DFT results

According to rev-vdW-DF2, the (110) surface of Hf4C3N [P4/mmm] (11.4 Å film) (remark: doubtful: it includes the strain energy of another functional's geometry) has a surface energy γ of 2.1 J m-2.
According to PET-MAD-S 1.6 (machine-learned potential), BaBr$_2$Cd$_2$Sb$_2$Sr [No. 10] has a Voigt–Reuss–Hill shear modulus of 13.27 GPa, a Young's modulus (Voigt–Reuss–Hill average) of 33.65 GPa, a highest Γ-point phonon frequency of the simulation cell of 149.9 1/cm, a polycrystalline Poisson's ratio ν (Hill average) of 0.268, a longitudinal sound speed in the polycrystalline material of 2.833 km/s and an isotropic aggregate V$_S$ of 1.594 km/s.